HSE06 hybrid DFT run on monoclinic (P21/c) HfO2 with Si on 3.12% of the cation sites and uncompensated vacancies on 3.12% of the O sites, stress-free, one quasi-random Hf31SiO62 cell (remark: not checked against measurements) finished: calculated bandgap (counting any defect levels) = 2.18 eV
DFT-LDA run on Zn and V co-doped wurtzite AlN (33.3% and 16.7% of cation sites, respectively), fully relaxed, single Al24Zn16V8N48 SQS (remark: the same calculation in HSE06 missed its lab check) finished: calculated bandgap (counting any defect levels) = 0.12 eV
HSE06 hybrid DFT run on tetragonal (P42/nmc) Hf0.5Zr0.5O2 doped with 12.5 at.% Ti (cation basis), fully relaxed, single Hf14Zr14Ti4O64 SQS (remark: not checked against measurements; the tetragonal cell is distorted, and is tetragonal only on average) finished: calculated bandgap (counting any defect levels) = 4.94 eV
HSE06 on r²SCAN+rVV10 geometries run on Ba2HfO4 (I4/mmm) finished: calculated bandgap = 4.90 eV
HSE06 on r²SCAN+rVV10 geometries run on polar o-HfO2 with 6.25% of the cations replaced by Ti, (001) film, -3% biaxial strain, Hf30Ti2O64 SQS cell, homogeneous polarization switching via Pbcm with O crossing the cation planes finished: calculated bandgap (at the transition state) = 4.80 eV
DFT-LDA run on P21/c monoclinic phase of Hf0.5Zr0.5O2 with Fe dopants at 6.25% of cation sites and charge-neutralizing O vacancies at 1.56% of sites, fully relaxed, single Hf15Zr15Fe2O63 SQS (remark: not checked against measurements) finished: calculated bandgap (counting any defect levels) = 0.69 eV
HSE06 on r²SCAN+rVV10 geometries run on Mg-doped tetragonal (P42/nmc) HfO2 with Mg on 3.12% of cation sites and compensating vacancies on 1.56% of O sites, in-plane lattice fixed to the polar phase's (001) plane at -2% biaxial strain, most stable orientation of this phase, one Hf31MgO63 special quasirandom structure (remark: not checked against measurements) finished: calculated bandgap (counting any defect levels) = 5.99 eV
HSE06 on r²SCAN+rVV10 geometries run on chromium-doped zinc blende AlN, 4.17 at.% on the cation sublattice, fully relaxed, single Al46Cr2N48 SQS (remark: this method missed its lab check) finished: calculated bandgap (counting any defect levels) = 1.86 eV
HSE06 hybrid DFT run on Y,F-codoped polar orthorhombic ZrO2 (Pca2₁) with Y on 6.25% of cation sites and F on 3.12% of anion sites, fully relaxed, single Zr30Y2O62F2 SQS (remark: not checked against measurements) finished: calculated bandgap (counting any defect levels) = 5.59 eV
HSE06 on r²SCAN+rVV10 geometries run on Ca and Ta co-doped wurtzite GaN (33.3% and 16.7% of cation sites, respectively), zero stress, one Ga24Ca16Ta8N48 SQS supercell, coherent switching path through the planar layered-hexagonal structure finished: calculated bandgap (at the transition state) = 2.38 eV
HSE06 on r²SCAN+rVV10 geometries run on AlN in the NaCl (B1) structure containing 50% lutetium on the metal sites, fully relaxed, single Al24Lu24N48 SQS (remark: this method missed its lab check) finished: calculated bandgap (counting any defect levels) = 2.18 eV
HSE06 on r²SCAN+rVV10 geometries run on monoclinic P21/c HfO2 with 9.38% anion-site N doping and 4.69% of O sites vacant for charge compensation, fully relaxed Hf32O55N6 supercell (remark: not checked against measurements) finished: calculated bandgap (counting any defect levels) = 4.68 eV
rev-vdW-DF2 run on α-In2Se3-like Ga2S3 homobilayer in AcBbA BcCaB registry (bottom layer tetrahedral side up, top layer tetrahedral side down), stacking listed bottom to top, anions in uppercase (remark: not checked against measurements) finished: calculated bandgap = 1.50 eV
HSE06 on r²SCAN+rVV10 geometries run on Pca2₁ ZrO2 with 3.12% Ca on cation sites, compensated by vacancies on 1.56% of O sites, (111) epitaxial film, biaxial strain of +2%, alloy modelled by one Zr31CaO63 SQS, spatially uniform switching via a tetragonal structure finished: calculated bandgap (at the transition state) = 5.36 eV
HSE06 hybrid DFT run on wurtzite AlN with Mg on 12.5% of the cation sites and Ti on 12.5% of the cation sites, stress-free, one quasi-random Al36Mg6Ti6N48 cell (remark: this method missed its lab check) finished: calculated bandgap (counting any defect levels) = 2.73 eV
r2SCAN meta-GGA run on Mg and Hf co-doped wurtzite GaN (16.7% and 16.7% of cation sites, respectively), (0001) film, biaxial strain ε = +2%, one quasi-random cation arrangement in a Ga32Mg8Hf8N48 cell (remark: the same calculation in HSE06 missed its lab check) finished: calculated bandgap (counting any defect levels) = 1.99 eV
DD-PBE0 on r²SCAN+rVV10 geometries run on Al-doped rutile TiO2 with 2 Al replacing Ti and 1 O vacancy per 16 formula units, (100) film strained to lattice-match RuO2, minimum-energy configuration among those sampled, P1 space group (remark: not checked against measurements; the rutile cell can't hold a distortion that may lower it) finished: calculated bandgap = 3.44 eV
r²SCAN+rVV10 run on rutile-type TiO2–GeO2 superlattice with (100) interfaces, alternating 5 and 1 cation layers, stress-free, space group P2/m (remark: not checked against measurements) finished: calculated bandgap = 2.09 eV
HSE06 on r²SCAN+rVV10 geometries run on ZrO2, tetragonal, S.G. P42/nmc, cation sites 6.25% Al and 6.25% Ta, fully relaxed, single Zr28Al2Ta2O64 SQS (remark: not checked against measurements) finished: calculated bandgap (counting any defect levels) = 5.41 eV
r²SCAN+rVV10 run on polar orthorhombic (Pca21) ZrO2, (111) film, equibiaxial strain -1% (tensile positive) (remark: not checked against measurements) finished: calculated bandgap = 4.42 eV
DD-PBE0 on r²SCAN+rVV10 geometries run on Hf2Ca3O7 (Cmc2_1) finished: calculated bandgap = 6.85 eV
DFT-LDA run on Mg/Zr co-doped rocksalt AlN with 12.5% Mg and 12.5% Zr on the cation sites, fully relaxed, single Al36Mg6Zr6N48 SQS (remark: the same calculation in HSE06 missed its lab check) finished: calculated bandgap (counting any defect levels) = 1.58 eV
HSE06 hybrid DFT run on polar orthorhombic (Pca21) HfO2 with Be on 9.38% of the cation sites and compensating vacancies on 4.69% of the O sites, stress-free, one quasi-random Hf29Be3O61 cell (remark: not checked against measurements; the polar phase is strongly distorted; a more distorted form of the stress-free polar phase is lower) finished: calculated bandgap (counting any defect levels) = 5.78 eV
HSE06 hybrid DFT run on undoped tetragonal Hf0.75Zr0.25O2 (P42/nmc) with charge-uncompensated vacancies on 6.25% of O sites, fully relaxed, single Hf24Zr8O60 SQS (remark: not checked against measurements) finished: calculated bandgap (counting any defect levels) = 1.34 eV